DFT-HSE06 predicts that LaCo2SiP [I4mm] has a density of states within about 0.2 eV of the Fermi level of 0.364 states/eV per atom, a spin polarisation near the Fermi level of -10.67 % and a largest spin moment on one atom of 1.069 μB.